Calculated properties

formula & case & method & remark & relative energy (polar Pca2_1 film = 0) [meV per formula unit] \\
\hline
polar Pca2₁ phase of Hf$_{0.5}$Zr$_{0.5}$O$_2$ with 6.25 cat.% Gd and compensating vacancies on 1.56% of O sites & clamped to the polar phase's (111) plane at -3% biaxial strain, in its own lowest orientation, one quasi-random Hf15Zr15Gd2O63 cell & GGA-PBEsol & not checked against measurements & -1.1 \\